HSE06 hybrid DFT predicts that the Sc(Mo) defect in alpha-MoB2 in No. 191 (1/8 substitution) has a density of states within about 0.4 eV of the Fermi level of 0.340 states/eV per atom.
HSE12s gives Zr2Y3CaN6 in No. 12 a density of states within about 0.4 eV of the Fermi level of 0.129 states/eV per atom.
r2SCAN meta-GGA gives AgRaNaAs2 in No. 22 a volume of 25.7 Å³ per atom.
HSE06 hybrid DFT predicts that HoNi2Ge2 in I4/mmm (remark: not the ground state) has a density of states within about 0.2 eV of the Fermi level of 0.964 states/eV per atom, a spin polarisation near the Fermi level of -74.34 % and a largest spin moment on one atom of 3.564 μB.
r2SCAN+rVV10 predicts that the Bi(Te) defect in MoNbSe2Te2 in No. 187 (1/8 substitution) has a lattice constant a of 3.488 Å, a lattice constant c of 13.57 Å, a mean distance from the doped site to its 3 nearest neighbours of 2.901 Å and a change in volume per atom of -0.157 %.
GGA-PBEsol gives the (110) surface of Pd3Cs2S4 in No. 69 (d_slab = 8.1 Å) (remark: doubtful: a missing or small moment may come from starting with too little spin, or none) a work function of 4.26 eV.
r2SCAN+D3(BJ) predicts that the V(Ta)⁰ defect in TaSe2H in No. 160 (supercell of 28 atoms) (remark: doubtful) has a net spin moment of the cell of 0.037 μB and a largest spin moment on one atom of 0.306 μB.
r2SCAN meta-GGA gives Al2NbTa2 in No. 127 a density of states within about 0.2 eV of the Fermi level of 0.317 states/eV per atom.